Simulation summary

Within r2SCAN, Mg5Al2 [C2/m, #12] is found to have a formation energy of 0.03 eV per atom.
C2H5O3Re [P21/c] was studied in r2SCAN+rVV10, where its formation energy equals -0.64 eV per atom.
LiReCl6 [C2/m, #12] was studied in r2SCAN+rVV10, where its formation energy equals -1.15 eV per atom.
Within r2SCAN+rVV10, Cs2HfCl4F2 [C2/m, #12] is found to have a formation energy of -2.84 eV per atom.
As measured, PuI3 (Cmcm) has a formation enthalpy of -1.44 eV/atom (298 K). Within r2SCAN+rVV10, plutonium(III) iodide [R-3, #148] is found to have a formation energy of -1.41 eV per atom.
Within r2SCAN+rVV10, Ta4Ni3S16 [C2/m, #12] is found to have a formation energy of -0.78 eV per atom.
V4CrCo [P4/mmm, #123] was studied in r2SCAN, where its formation energy equals -0.06 eV per atom.
Sr2GeBr6 [P21/c, #14] was studied in r2SCAN+rVV10, where its formation energy equals -1.79 eV per atom.
Rh2SiSb [P21/m] was studied in r2SCAN, where its formation energy equals -0.65 eV per atom.
Pd2PtCu5 [I4/mmm, #139] was studied in r2SCAN, where its formation energy equals -0.13 eV per atom.
Experimentally, HgI2 (Cmc21) has a formation enthalpy of -102.9 kJ/mol (yellow, 298 K). mercury diiodide [Cmc21, #36] was studied in r2SCAN+rVV10, where its formation energy equals -0.33 eV per atom.
Within r2SCAN, CsCuF6 [R-3m, #166] is found to have a formation energy of -1.65 eV per atom.